First-principles data

Cu<sub>4</sub>Ni<sub>2</sub>SiGeO<sub>10</sub> (space group Cm, no. 8), under uniaxial strain of +2.25% in the [001] direction, other dimensions fixed by PBEsol → electron spin polarization in an energy window around E<sub>F</sub> -9.19 %, highest spin magnetic moment among all atomic sites 1.538 Bohr magnetons
barium vanadium oxide BaV<sub>3</sub>O<sub>8</sub> (space group C2/m, no. 12), (001) in-plane biaxial strain of +2%, no out-of-plane cell relaxation by PBEsol → electron spin polarization in an energy window around E<sub>F</sub> 77.20 %, highest spin magnetic moment among all atomic sites 0.810 Bohr magnetons, elastic strain energy 5.233 meV atom⁻¹, half-trace of the in-plane stress tensor (compression negative) 3.156 GPa
HfVSe<sub>2</sub>Te<sub>2</sub> (space group P-3m1, no. 164) by rMS-RPBEl → electron spin polarization in an energy window around E<sub>F</sub> 60.51 %, highest spin magnetic moment among all atomic sites 1.609 Bohr magnetons
cubic Laves phase PuAl<sub>2</sub> by PBEsol (remark: not the ground state) → electron spin polarization in an energy window around E<sub>F</sub> 77.36 %, highest spin magnetic moment among all atomic sites 5.048 Bohr magnetons
Hf<sub>2</sub>Co<sub>3</sub>Zn intermetallic (space group P-3m1, no. 164) by r2SCAN (remark: doubtful) → electron spin polarization in an energy window around E<sub>F</sub> 20.86 %
manganese chromium iron silicide Mn<sub>3</sub>Cr<sub>5</sub>Fe<sub>3</sub>Si<sub>5</sub> (space group R3m, no. 160), (0001) in-plane biaxial strain of +3%, no out-of-plane cell relaxation by PBEsol (remark: doubtful) → electron spin polarization in an energy window around E<sub>F</sub> -49.19 %, highest spin magnetic moment among all atomic sites 2.406 Bohr magnetons, elastic strain energy 26.94 meV atom⁻¹, half-trace of the in-plane stress tensor (compression negative) 12.23 GPa
CeAu2Ga2 (space group I4/mmm) by PBEsol → electron spin polarization in an energy window around E<sub>F</sub> 62.07 %
Ti<sub>3</sub>HfMn<sub>4</sub> intermetallic (space group Fmmm, no. 69) by r2SCAN (remark: doubtful) → electron spin polarization in an energy window around E<sub>F</sub> -74.06 %, highest spin magnetic moment among all atomic sites 1.647 Bohr magnetons